Computed values

trigonal Pb2AtBr3 in P3m1
functional: r2SCAN+rVV10
Br 4p-band center vs. VBM (occupied states): -2.20 eV

KIn2Sn2Br7 in Imm2
functional: r2SCAN+rVV10
Sn 5s-band center vs. VBM (occupied states): -5.80 eV
5p-projected electron count per Sn site in the occupied bands: 1.6
4p-projected electron count per Br site in the occupied bands: 5.4
Br 4p-band center vs. VBM (occupied states): -2.97 eV

Tl2NiPd3Se6 in P-3m1
functional: DFT-r2SCAN
Pd 4d-band center vs. VBM (occupied states): -3.15 eV
4p-projected electron count per Se site in the occupied bands: 4.4
Se 4p-band center vs. VBM (occupied states): -3.17 eV

trigonal CsNaNpI6 in P-31c
functional: r2SCAN+U
I 5p-band center vs. VBM (occupied states): -0.88 eV

monoclinic Ge2TeS in P2_1/m
functional: DFT-r2SCAN
Te 5p-band center vs. VBM (occupied states): -2.97 eV
3p-projected electron count per S site in the occupied bands: 4.5
S 3p-band center vs. VBM (occupied states): -3.76 eV

orthorhombic SrEuZnTe3 in Cmcm
functional: r2SCAN+rVV10
Te 5s-band center vs. VBM (occupied states): -11.96 eV
5p-projected electron count per Te site in the occupied bands: 4.9
Te 5p-band center vs. VBM (occupied states): -3.35 eV

orthorhombic CsGdCdTe3 in Cmcm
functional: r2SCAN+rVV10
Cd 4d-band center vs. VBM (occupied states): -8.47 eV
5s-projected electron count per Te site in the occupied bands: 1.8
Te 5s-band center vs. VBM (occupied states): -10.38 eV
5p-projected electron count per Te site in the occupied bands: 4.8
Te 5p-band center vs. VBM (occupied states): -1.70 eV

SnICl in Pnma
functional: r2SCAN+rVV10
Cl 3p-band center vs. VBM (occupied states): -2.90 eV

monoclinic CsRb2NpBr6 in P2_1/c
functional: r2SCAN+U
Np 5f-band center vs. VBM (occupied states): -0.31 eV
4p-projected electron count per Br site in the occupied bands: 5.6
Br 4p-band center vs. VBM (occupied states): -2.31 eV

BaYAgTeSe2 in Cmcm
functional: r2SCAN+rVV10
Te 5s-band center vs. VBM (occupied states): -10.94 eV
5p-projected electron count per Te site in the occupied bands: 4.9
Te 5p-band center vs. VBM (occupied states): -2.40 eV
4p-projected electron count per Se site in the occupied bands: 5.0
Se 4p-band center vs. VBM (occupied states): -2.39 eV

ZnInAsTe in R3m
functional: r2SCAN+rVV10
Te 5p-band center vs. VBM (occupied states): -2.59 eV

Ba5InSe6 in C2/m
functional: r2SCAN+rVV10
Se 4p-band center vs. VBM (occupied states): -1.98 eV